transition-state theory on rev-vdW-DF2//r2SCAN+rVV10 (no better than guessing on published processes) run on adsorbate-free W(110) against non-crystalline Si3N4 with 4.3 NH2 and 4.3 NH per square nanometre, initial uptake of HfI4 after the inhibitor acetic acid (100 Pa; a layer with a one-molecule gap in each cell wherever it stays), partial pressure of the precursor: 10 Pa (remark: this method missed its lab check on sticking probabilities; first steps on ideal surfaces, not a film's selectivity; one patch of a glass that a learned potential made; the limits are for a further step that takes 1 s or no time; the slab has a lower form; this approach missed its lab check on selectivity; uptake on Si3N4 is rough; uptake on W(110) is rough) finished: minimum log10 ratio of the uptake rate on W(110) to that on Si3N4 at 150 °C = -32.8, minimum log10 ratio of the uptake rate on W(110) to that on Si3N4 at 250 °C = -23.2, minimum log10 ratio of the uptake rate on W(110) to that on Si3N4 at 350 °C = -21.5, upper end of the range of log10(rate on W(110) / rate on Si3N4) for uptake at 150 °C = -14.3, upper end of the range of log10(rate on W(110) / rate on Si3N4) for uptake at 250 °C = -11.6, upper end of the range of log10(rate on W(110) / rate on Si3N4) for uptake at 350 °C = -9.7